DFT results

Ni$_3$CoHf$_2$Si$_4$ [C222]
functional: r2SCAN+rVV10
magnetization M: 0.1 μ_B/atom

Fe2PtNi [Pmmm]
functional: WC
magnetization M: 1.6 μ_B/atom

CuCo$_3$ [I4/mmm], (100) slab, 7.0 Å thick
functional: DFT-PBE
magnetization M: 1.3 μ_B/atom

L12 Fe$_3$Al, (111) slab, 4.2 Å thick
functional: r2SCAN+rVV10
magnetization M: 1.9 μ_B/atom

NiPtCo [Imm2], (100) slab, 4.0 Å thick
functional: DFT-PBE
magnetization M: 1.1 μ_B/atom

β-FeB [Pnma], (010) surface, 8.8 Å film
functional: DFT-r2SCAN
magnetization M: 1.0 μ_B/atom

iron, thin film exposing the (0001) face, thickness ~10 Å, Ni replacing the outermost Fe atoms
functional: DFT-PBE
remark: doubtful
magnetization M: 0.5 μ_B/atom

SnCoAg$_2$ [F$\bar{4}$3m]
functional: DFT-PBEsol
magnetization M: 0.2 μ_B/atom